rev-vdW-DF2//r2SCAN+rVV10 run on methylated amorphous SiO2 with 2.8 Si-CH3/nm² and 1.4 OH/nm² (model of SiOCH), reaction O-[C3H9Si]* + SiH2(NEt2)2 → O-SiH2(NEt2)* + [C3H9Si]NEt2 (SiH2(NEt2)2 = bis(diethylamino)silane) at a full inhibitor layer of (dimethylamino)trimethylsilane (bound by SiMe3(NMe2) + H* → SiC3H9* + C2H7N; 0.7 per nm²), 1.45 nm² cell (remark: not checked against measurements; an unconfirmed saddle; one patch of a glass that a learned potential made; the slab may have a lower form) finished: transition-state energy (relative to the separated reactants) = 1.12 eV, activation barrier (from the adsorbed state) = 1.84 eV